* orthorhombic MgIr2B2 [Fddd]: r2SCAN meta-GGA average volume per atom 13.7 Å³/atom